Calculations on cubic SrSnO3 (space group Pm-3m) with DFT-PBE yield a min. optical phonon freq. at Γ (imag. as negative) of 61.09 cm⁻¹.
Calculations on NaScHf2O6 (space group I-42m) with optB86b-vdW (remark: doubtful) yield an electron band mass of 4.39 m₀.